Simulation summary

CH3C(CH3)(O)NC(CH3)N(ads) → CH3C(CH3)NC(CH3)N(ads) + O(ads) on the Cu(111) surface
functional: harmonic transition-state theory on r2SCAN+rVV10//rev-vdW-DF2
remark: the same calculation in rev-vdW-DF2 missed its lab check on barriers
log₁₀ of the forward rate constant k_f (s⁻¹) at 200 °C: 4.8
log₁₀ of the forward rate constant k_f (s⁻¹) at 300 °C: 6.2
log₁₀ of the forward rate constant k_f (s⁻¹) at 400 °C: 7.2
log10 of the site-normalized backward rate constant in s⁻¹ at unit coverages, 300 °C: 6.9

SiH2(NMe2)2 adsorbed on bare W(110), intact molecule, surface coverage 0.88 nm^-2
functional: rev-vdW-DF2
remark: the same calculation in r2SCAN+rVV10 missed its lab check
adsorption energy (negative if bound): -3.48 eV

gaseous RuF3Cl, name: chlorotrifluororuthenium
functional: ωB97M-V//ωB97X-D3(BJ)
remark: a ground state's spin is unsure
E_el(S = 0) − E_el(S = 2): 0.11 eV
triplet–quintet electronic energy gap, E(triplet) − E(quintet): 0.20 eV

wurtzite ZnO (P63mc), Cu on Zn's site next to a vacancy of O, charge +2, spin 1/2, about Cs symmetry, nucleus: Zn with 4 O at 1.95 to 1.97 Å, 3.33 Å from the atom with the most spin, mean of 2 alike
functional: HSE06 hybrid DFT
remark: the isotropic part lacks core polarization
a_iso(⁶⁷Zn): -1.44 MHz
b(⁶⁷Zn) (hyperfine convention A∥ = a + 2b): 0.25 MHz

low-density amorphous InGaZnO4 (5.53 g/cm³), O atom (bonded to 3 In at 2.11 to 2.13 Å), undefected host, quenched structure no. 7
functional: HSE06 on r2SCAN geometries
remark: such values missed their lab check; a learned potential made the glass
¹⁷O QCC (C_Q): 5.66 MHz

clean Ru(0001) surface, surface Ru atom (bonded to 9 Ru, and to N of the adsorbate; 0.1 Å above the adsorbate-free surface's top heavy atom; one of 2 alike) beside intact adsorbed Hf(NMe2)4, 0.99 nm⁻² coverage
functional: RPBE ΔSCF on r2SCAN+rVV10 geometries
remark: its lab check passed, but had no case like this
Fermi-referenced Ru 3d5/2 XPS binding energy calibrated to a single measured peak: 279.79 eV
Ru 3d5/2 binding energy shift relative to the substrate peak: -0.21 eV

Mo(110), with half a layer of O in threefold hollows (2×1), surface O atom (bonded to 3 Mo, and to Mo of the adsorbate; level with the adsorbate-free surface's top heavy atom; one of 2 alike) beside reacted MoOCl4 (split into Cl3MoO (on Mo and O) and Cl (on Mo)), coverage 0.89 per nm²
functional: r2SCAN on r2SCAN+rVV10 geometries
remark: other products may be lower
ground-state q_Bader(O): -1.16 e
Bader charge on core-ionised O, counting the hole's positive charge: -0.79 e
highest minus lowest initial-state O 1s core-level shift (CLS) among like atoms: 0.34 eV

cubic BAs (F-43m), Be on B's site, charge -1, no free-carrier scattering
functional: r2SCAN + T-matrix and Boltzmann transport
remark: this method missed its lab check on dopants that give free carriers
defect concentration n_d that lowers κ_L by 10% at 300 K: 1.6e+18 cm⁻³
defect concentration n_d that lowers κ_L by 50% at 300 K: 1.8e+19 cm⁻³

solid-state Ru(C5H5)(CO)2I, crystalline molecular solid, P21/c, 4 formula units per primitive unit cell, crystallographic disorder removed in the model
functional: rev-vdW-DF2
remark: this method missed its lab check on differences between like compounds; probably too high, as the crystal has no thermal expansion or disorder
subl. entropy (298 K, 1 bar): 203 J/(mol K)

parallel bilayer of ZrS2 on H-MoTe2 in AbA BcA stacking, atomic planes listed from the bottom, A/B/C for anions, layers strained to share one in-plane unit cell
functional: DFT-LDA
remark: not checked against measurements; rough, as the gap is nearly or fully closed
VB edge position relative to E_vac on the upper side: -5.698 eV
conduction band edge E_c relative to the vacuum level on the upper side: -5.708 eV

electron-impact fragmentation of CHClI gas into the cation CHCl⁺ and the atomic anion I⁻
functional: B2GP-PLYP-D3(BJ)//ωB97X-D3(BJ)
remark: not checked against measurements
thermochemical threshold at 0 K: 8.51 eV

the gas-phase dissociative electron attachment e⁻ + GeH2(NCMe) → GeH(NCMe)⁻ (as loosely held pieces) + H, NCMe: acetonitrile
functional: B2GP-PLYP-D3(BJ)//ωB97X-D3(BJ)
remark: not checked against measurements
thermochemical threshold at 0 K: 2.00 eV

MgAl2O4 spinel, Mo_Mg defect
functional: HSE06 hybrid DFT
remark: less sure for a partly filled d or f shell; the host's gap may be too narrow
donor level (+1/0) above E_v: 4.91 eV
donor level (+1/0) below E_c: 2.27 eV
acceptor level (0/-1) above E_v: 6.16 eV
acceptor level (0/-1) below E_c: 1.02 eV

α-quartz SiO2 (P3221), C_Si–Na_i complex, charge +1, C1 symmetry, local vibrational mode: the 3rd highest of 5, in a phonon gap
functional: r2SCAN meta-GGA
remark: its lab check passed, but had no case like this
wave number within the harmonic approximation: 954 1/cm
harmonic LVM frequency (defect carbon as ¹³C instead of ¹²C): 941 1/cm
harmonic frequency ω with an O atom 1.36 Å away from the defect's C labeled as ¹⁸O instead of ¹⁶O: 943 1/cm

HfCl4 adsorbed on the bare (110) facet of Ta, intact molecule, surface coverage 0.81 nm^-2
functional: r2SCAN+rVV10
remark: partly dissociated, with a bond stretched by over 18%
energy cost of deforming the surface to its adsorbed geometry: 0.70 eV
adsorbate strain energy (distortion/interaction analysis): 4.54 eV
interaction energy between the deformed adsorbate and the deformed surface: -8.69 eV
dispersion component of the adsorption energy from the nonlocal correlation functional: -0.79 eV
ZPE change on adsorption: 0.01 eV
maximum harmonic frequency of the adsorbate: 287 1/cm

gas-phase reaction AsH2(tBu) → AsH2 + tBu
functional: CCSD(T)//PBE0-D3(BJ)
bond dissociation enthalpy at 298 K: 244.1 kJ/mol